Calculated properties

| Compound | Symmetry | Theory | Longitudinal sound velocity v_l (polycrystalline average) [km/s] | Polycrystalline transverse sound velocity [km/s] | Debye temperature θ_D calculated from elastic constants [K] |
|---|---|---|---|---|---|
| tetragonal Hf2CoCuSn2 | No. 115 | r2SCAN, from the elastic constants | 4.78 | 2.78 | 344 |
| Al2Ge2O7 | P2/m | r2SCAN, from the elastic constants | 8.74 | 4.95 | 763 |
| trigonal DySi3O | No. 164 | r2SCAN+rVV10, from the elastic constants | 6.51 | 3.83 | 479 |
| tetragonal LaAcAl2O6 | No. 123 | r2SCAN, from the elastic constants | 7.15 | 4.25 | 623 |